First-principles data

Crystal & Case & Theory & Remark & Result \\
\hline
Cl on O's site in amorphous In-Ga-Zn oxide (In:Ga:Zn = 4:2:3) & at an O site originally bonded to In at 2.05 Å, In at 2.10 Å, In at 2.11 Å & HISS & a learned potential made the glass; not checked against measurements; one site in one model; includes a lasting rearrangement of the glass & energy of the oxygen vacancy filling reaction with half a molecule of Cl$_{2}$ (defect charge 0 unfilled and +1 filled, Fermi level at the conduction band minimum, negative if favoured) -1.54 eV; energy of the oxygen vacancy filling reaction with half a molecule of Cl$_{2}$ (defect charge +2 unfilled and +1 filled, Fermi level at the conduction band minimum, negative if favoured) -2.86 eV \\
one F atom replacing one O atom in amorphous In-Zn oxide (In:Zn atomic ratio 1:2) & at an O site originally bonded to Zn at 1.95 Å, In at 2.15 Å, In at 2.23 Å, Zn at 2.46 Å, In at 2.48 Å & DFT-HSE06 & a learned potential made the glass; not checked against measurements; one site in one model & energy of the oxygen vacancy filling reaction with half a molecule of F$_{2}$ (defect charge 0 unfilled and +1 filled, Fermi level at the conduction band minimum, negative if favoured) -5.43 eV; energy of the oxygen vacancy filling reaction with half a molecule of F$_{2}$ (defect charge +2 unfilled and +1 filled, Fermi level at the conduction band minimum, negative if favoured) -3.71 eV \\
one N atom replacing one O atom in amorphous In-Ga oxide (In:Ga atomic ratio 1:5) & per-site values, averaged & DFT-r2SCAN & a learned potential made the glass; not checked against measurements, and a related check on crystals missed; the sites that gave a value needn't be typical & energy of the oxygen vacancy filling reaction with half a molecule of N$_{2}$ (defect charge +2 unfilled and -1 filled, Fermi level at the conduction band minimum, negative if favoured) -0.82 eV \\
Cl on O's site in amorphous Ga-Zn oxide (Ga:Zn = 2:1) & at an O site originally bonded to Ga at 1.94 Å, Zn at 1.97 Å, Zn at 1.98 Å, Ga at 2.13 Å & HSE06 (relaxed in HSE06) & a learned potential made the glass; not checked against measurements; one site in one model & energy of the oxygen vacancy filling reaction with half a molecule of Cl$_{2}$ (defect charge 0 unfilled and +1 filled, Fermi level at the conduction band minimum, negative if favoured) -1.72 eV; energy of the oxygen vacancy filling reaction with half a molecule of Cl$_{2}$ (defect charge +2 unfilled and +1 filled, Fermi level at the conduction band minimum, negative if favoured) -2.50 eV \\